Formula	Space group	Functional	Result
Ag2ZnGa8	C2/m	DFT-r2SCAN	permittivity at 633 nm (ε1) -20; permittivity at 633 nm (ε2) 31
VHfSc₂O₆	#146	r2SCAN+U	hole mass (in the ab plane) 13 m_e; hole mass (along c) 7.9 m_e